Computed values

Q: What does SevenNet-0 (machine-learned potential) give for CoCu3 (Cmmm)?
A: The Hill-averaged shear modulus GH is 45.44 GPa, the E_Hill is 123.6 GPa, the isotropic Poisson ratio (VRH) is 0.360, the aggregate compressional wave velocity VP is 4.831 km/s, the polycrystalline shear wave velocity is 2.260 km/s and the Debye temperature derived from elastic moduli is 334.2 K.

Task: estimate the PET-OMAD-S (machine-learned potential) result for CsRbTiBr3I3 (C2).
Answer: Hill-averaged shear modulus GH 5.06 GPa and E_Hill 13.13 GPa

Q: What does PET-MAD-S 1.6 (machine-learned potential) give for HfMo3N4 (P-3m1)?
A: The Hill-averaged shear modulus GH is 169.9 GPa, the E_Hill is 428.0 GPa, the c11 is 439.5 GPa, the c12 is 184.0 GPa, the c13 is 214.5 GPa and the c33 is 603.7 GPa.

Q: What does MACE-MPA-0 (machine-learned potential) give for CaZnO2 (P-6m2)?
A: The Hill-averaged shear modulus GH is 34.12 GPa, the E_Hill is 91.88 GPa, the c11 is 136.5 GPa, the c12 is 103.2 GPa, the c13 is 62.44 GPa and the c33 is 168.3 GPa.

Q: What does PET-OMat-S+D3(BJ) (machine-learned potential) give for Sb6SeTe8 (Cm)?
A: The Hill-averaged shear modulus GH is 16.96 GPa and the E_Hill is 42.27 GPa.

Q: What does PET-OMAD-S (machine-learned potential) give for HfZrCN (P3m1)?
A: The Hill-averaged shear modulus GH is 73.76 GPa, the E_Hill is 198.3 GPa, the c11 is 382.6 GPa, the c12 is 129.2 GPa, the c13 is 75.41 GPa and the c33 is 604.2 GPa.

Q: What does PET-OMat-S+D3(BJ) (machine-learned potential) give for Y2InVO7 (Cm)?
A: The Hill-averaged shear modulus GH is 26.90 GPa, the E_Hill is 73.99 GPa, the isotropic Poisson ratio (VRH) is 0.375, the aggregate compressional wave velocity VP is 5.535 km/s, the polycrystalline shear wave velocity is 2.475 km/s and the Debye temperature derived from elastic moduli is 332.3 K.

Q: What does SevenNet-0 (machine-learned potential) give for La5YO9 (R3)?
A: The Hill-averaged shear modulus GH is 27.97 GPa, the E_Hill is 77.43 GPa, the c11 is 182.4 GPa, the c12 is 117.7 GPa, the c13 is 77.97 GPa and the c33 is 127.2 GPa.

Q: What does PBEsol+D3 give for AlN?
A: The Hill-averaged shear modulus GH is 118.4 GPa, the E_Hill is 296.9 GPa, the relative energy (rocksalt phase = 0) is -31.74 meV per atom, the isotropic Poisson ratio (VRH) is 0.254 and the empirically predicted hardness HV is 17.88 GPa.
Experiment gives it a shear modulus of 131 GPa, a Young's modulus of 340 GPa, a Poisson's ratio of 0.25 (ceramic, hot-pressed) and a Knoop hardness of 1200 kgf/mm², or 11.77 GPa (wurtzite, 300 K).

Q: What does SevenNet-0 (machine-learned potential) give for Li2Ag4O3 (P-3m1)?
A: The Hill-averaged shear modulus GH is 15.37 GPa, the E_Hill is 39.71 GPa, the c11 is 71.26 GPa, the c12 is 21.68 GPa, the c13 is 18.98 GPa and the c33 is 38.15 GPa.

Task: estimate the LDA result for TlAlSb2 (P-4m2) (remark: doubtful).
Answer: Hill-averaged shear modulus GH 18.85 GPa, E_Hill 49.85 GPa, c11 67.00 GPa, c12 37.96 GPa, c13 36.88 GPa and c33 64.17 GPa

Q: What does PBEsol give for Cd2SSe (P3m1) (on the lattice of Hg2SSe)?
A: The Hill-averaged shear modulus GH is 16.74 GPa, the E_Hill is 45.11 GPa, the c11 is 72.81 GPa, the c12 is 40.08 GPa and the c13 is 33.59 GPa.

Task: estimate the PET-OMAD-S (machine-learned potential) result for ZrTa2Nb2N5 (I4/mmm).
Answer: Hill-averaged shear modulus GH 128.3 GPa, E_Hill 335.4 GPa, c11 480.1 GPa, c12 313.2 GPa, c13 116.1 GPa and c33 571.4 GPa

Q: What does MACE-MPA-0 (machine-learned potential) give for CaTi2SnO6 (Fm-3m)?
A: The Hill-averaged shear modulus GH is 95.16 GPa, the E_Hill is 244.2 GPa, the c11 is 324.7 GPa, the c12 is 119.4 GPa and the c44 is 90.49 GPa.

Q: What does MACE-MPA-0+D3(BJ) (machine-learned potential) give for In6P3As2Sb (P3m1)?
A: The Hill-averaged shear modulus GH is 21.04 GPa, the E_Hill is 56.57 GPa, the c11 is 96.46 GPa, the c12 is 45.94 GPa, the c13 is 39.86 GPa and the c33 is 100.1 GPa.

Task: estimate the PET-MAD-S 1.6 (machine-learned potential) result for Li2HgSn (F-43m).
Answer: Hill-averaged shear modulus GH 10.98 GPa, E_Hill 30.27 GPa, c11 43.14 GPa, c12 40.94 GPa, c44 31.49 GPa and isotropic Poisson ratio (VRH) 0.379